Formula & Case & Method & Remark & Widening of the opening (mean in-plane move of the nearest atoms away from the guest) [Å] \\
\hline
one Cl$_{2}$ molecule on a freestanding single h-BN layer with a 10-atom fused double-ring pore whose 8 rim atoms are each mono-H-terminated & the relaxed defect's two sides differ, and one is called the upper, in its well within the opening & r2SCAN+rVV10 & the molecule can also react with the sheet & 0.12 \\